Computed values

At the DD-PBE0 on HSE06 geometries level, the complex formed by a H interstitial and substitutional F on the O site in MgO (magnesium monoxide) (charge +1, spin 1/2, about C3v symmetry, nucleus: Mg with 1 H at 1.90 Å and 5 O at 1.99 to 2.16 Å, 1.9 Å from the atom with the most spin, mean of 3 alike) (remark: this charge is never the stable one; the isotropic part lacks core polarization) shows an isotropic ²⁵Mg hyperfine coupling a of 0.37 MHz and an axial ²⁵Mg hyperfine coupling b (A∥ = a + 2b) of -0.92 MHz.